Calculated properties

Q: What does PBEsol give for the (110) surface plane of tetrataenite (FeNi) (thickness t = 7.0 Å)?
A: The average nearest-neighbor distance is 2.446 Å, the distance between the top and bottom atomic planes of the slab is 5.277 Å and the shortest interatomic contact is 2.435 Å.

Task: estimate the r2SCAN result for a neutral germanium vacancy (VGe) in Mg2GeSiO6 [#146] (vs. pure elements, 40 atoms/cell) (remark: doubtful: it includes the strain energy of another functional's geometry).
Answer: defect formation energy 10.8 eV